Simulation summary

Formula; Space group; System; Method; Remark; Reciprocal of the direction-averaged inverse hole effective mass [m_e]
tetragonal LaNaO₆Ti₂; I4̄2m; strained +3% in shear between [110] and [001]; DFT (PBEsol); doubtful; 1.917
monoclinic ordered Sn₀.₂₅Ge₀.₅Si₀.₂₅O₂; C2/m; (001) biaxial strain, ε = -1.5%; r2SCAN+D3(BJ); -; 1.417
tetragonal ordered LiTa₀.₅Nb₀.₅O₃; P4/m; -; DFT (PBE); -; 1.753
NaY2CuS4; Cmcm; -; DFT (PBE); -; 0.667